{"compound": "C-type Y2O3", "system": "hydrogen-calcium pair (H_{i}–Ca_{Y}), charge -1, spin 1/2, on the Y site with 6 O at a mean 2.28 Å, about C1 symmetry, nucleus: O with 4 Y at 2.24 to 2.34 Å and 1 H at 2.54 Å, 2.54 Å from the atom with the most spin, mean of 2 alike", "method": "hybrid DFT (HSE06)", "remark": "this charge is never the stable one", "isotropic ¹⁷O hyperfine coupling a [MHz]": -11.4, "axial ¹⁷O hyperfine coupling b (A∥ = a + 2b) [MHz]": -6.77, "quadrupole coupling eQVzz/h of ¹⁷O [MHz]": -0.82, "field-gradient asymmetry η": 0.70, "net spin on the atom (in its Voronoi cell) [electrons]": 0.037, "net s spin on the atom (in its PAW sphere) [electrons]": 0.002}
{"compound": "α-Al2O3", "system": "copper-nitrogen pair (Cu_{i}–N_{O}), charge -1, spin 1/2, about C1 symmetry", "method": "r2SCAN on HSE06 geometries", "remark": "this charge is never the stable one", "net spin on all the Al atoms [electrons]": 0.29, "net spin on all the Cu atoms [electrons]": 0.24, "net spin on all the N atoms [electrons]": 0.01, "net spin on all the O atoms [electrons]": 0.47}
{"compound": "Ga7AlAs8", "space_group": "F-43m", "system": "interstitial P, an ordered alloy", "method": "r2SCAN with HSE06 band edges", "remark": "a lower state may be missing", "highest stable charge [e]": 1, "lowest stable charge [e]": -1}
{"compound": "amorphous Ga-Zn oxide (Ga:Zn = 2:1)", "system": "Ga atom (neighbours O at 1.82, 1.85, 1.90 and 1.91 Å; nearest metal Ga at 3.02 Å; 2.16 Å from the defect) at an O vacancy (charge +2; the missing O was bonded to 2 Ga and 2 Zn; nearest metals Ga at 2.2 Å, Zn at 2.4 Å, Ga at 2.4 Å, Zn at 2.7 Å and Zn at 2.8 Å)", "method": "HSE06 on r2SCAN geometries", "remark": "such values missed their lab check; a learned potential made the glass", "quadrupole coupling C_Q of ⁷¹Ga [MHz]": 29.2, "field-gradient asymmetry η": 0.45}